Computed values

At the TASK level, interstitial O near the interfaces of the Si(001)/SiO2/HfO2 stack (2.7 Å into the amorphous SiO2 from interface 2, the first interface of SiO2 with HfO2, bonded to 2 Si at charge -1, bonded to 2 Si at charge -2) (remark: one site in one model; shallow levels aren't counted; its rebonding leaves an atom further out short of a bond) shows a ground-state charge state in the p-type limit (EF at the Si VBM) of -1 e and an equilibrium charge state at EF = EC in Si of -2 e.